DFT results

Sc8HfP6 in R-3, P = 1.5 GPa / HSE06 hybrid DFT / calculated band gap: 0.00 eV